Computed values

According to DFT-LDA, Ti2Ta2GeSi in P4mm, #99 has a calculated band gap E_g of 0.00 eV.
According to HSE06 hybrid DFT, Rb2Al2BiAsH2 in Pm (3 + 3 superlattice) has a crystal density of 4.064 g cm⁻³, an average nearest-neighbor distance ⟨d_NN⟩ of 2.178 Å, an a-axis length of 7.015 Å, a lattice parameter b of 12.90 Å, a cell parameter along the c axis of 7.388 Å and a conventional-cell β of 110.5 deg.
At the r2SCAN meta-GGA level, LaPdAlGa in Amm2, #38 (m/n superlattice, m = 1, n = 1) shows a cell volume per atom of 21.6 Å3/atom.
At the rev-vdW-DF2 level, CaTlSeBr in R3m, #160 shows an effective mass of electrons of 1.24 m_0.
According to DFT (PBEsol), BiSbNb2O8 in Cm (1 + 1 superlattice) has a strong-absorption onset (α = 10 μm⁻¹) of 3.163 eV, a power reflection coefficient at 589 nm of 23.82 %, a refractive index at 589 nm of 2.907, an extinction coefficient at 589 nm of 0.002, a refractive index at 193 nm of 1.715 and an extinction coefficient at 193 nm of 1.742.
According to r2SCAN meta-GGA, β-CuCNS in R3m, #160 has an effective mass of electrons of 1.51 m_0.
According to GFN1-xTB (tight binding), ZrSe2 in R3m, #160 (remark: doubtful: it relaxed to a cell whose proportions differ from the given one's by over 8%) has a D(E) averaged from about 0.4 eV below to about 0.4 eV above E_F of 1.007 states/eV per atom, a VRH shear modulus G of 10.31 GPa, a modulus of elasticity (Hill average) of 28.78 GPa, a C11 of 102.8 GPa, a C12 of 44.50 GPa and a C13 of 17.86 GPa.
At the EAM (force field) level, PdAu4 in Immm, #71 shows a cell volume per atom of 16.5 Å3/atom.
According to MS-B86bl, TaNbWAl in P4/mmm, #123 (m/n superlattice, m = 2, n = 2) (remark: doubtful: it includes the strain energy of another functional's geometry) has a ΔH_f of -0.11 eV atom⁻¹.
At the PET-MAD-S 1.6 (machine-learned potential) level, Rh2AlGa in P-3m1, #164 (m/n superlattice, m = 3, n = 3) shows a cell volume per atom of 13.3 Å3/atom.
At the rSCAN level, PdCu4Au2 in P-4m2, #115 (remark: doubtful: it includes the strain energy of another functional's geometry) shows a ΔH_f of 0.02 eV atom⁻¹.
At the DFT (PBEsol) level, Fe4Ni2AlGa in P-4m2 (1 + 1 superlattice) shows a calculated band gap E_g of 0.00 eV.
According to SevenNet-0 (machine-learned potential), Ba2AuAs in Fm-3m has a cell volume per atom of 32.9 Å3/atom.
At the DFT (PBEsol) level, BaSrZr2As4 in P-3m1, #164 (m/n superlattice, m = 2, n = 2) (remark: doubtful: differences from other cells or methods may come from unequal k-meshes, smearings or other settings) shows a D(E) averaged from about 0.4 eV below to about 0.4 eV above E_F of 0.215 states/eV per atom.
According to DFT-LDA, RbHSO3 in P-1 has an effective mass of electrons of 1.34 m_0.
At the PBEsol+DMFT level, MgMnSe2 in P4/mmm, #123 (m/n superlattice, m = 1, n = 1) (remark: not the ground state) shows a maximum long-time d-shell magnetic moment in the paramagnetic phase of 4.810 μ_B and a maximum short-time (τ = 0) d-shell moment of 4.829 μ_B.
At the DFT (PBEsol) level, Pd2S in P6_3/mmc, #194 shows a ΔH_f of -0.20 eV atom⁻¹.
At the DFT (PBEsol) level, La2TaNbO8 in Cm (1 + 1 superlattice) shows a cell volume per atom of 13.5 Å3/atom.
At the MACE-MPA-0 (machine-learned potential) level, delafossite CuAlO2 in R-3m, #166 shows a ΔH_f of -2.21 eV atom⁻¹.
At the MVS level, Ni2SnSb in Amm2, #38 shows a D(E) averaged from about 0.4 eV below to about 0.4 eV above E_F of 0.462 states/eV per atom.
At the HSE06 hybrid DFT level, Sc3CuPt in P2/c, #13 (m/n superlattice, m = 2, n = 2) shows a ΔH_f of -0.66 eV atom⁻¹.
At the r2SCAN meta-GGA level, BaNiPdGa in P2_1/m, #11 (m/n superlattice, m = 2, n = 2) shows a D(E) averaged from about 0.4 eV below to about 0.4 eV above E_F of 0.530 states/eV per atom.
According to DFT (PBEsol), VMoGe4 in Cmme, #67 (m/n superlattice, m = 2, n = 2) has a bulk modulus K of 164 GPa.
At the RPA@r2SCAN level, TiTcPdAl in F-43m shows a ΔH_f of -0.68 eV atom⁻¹.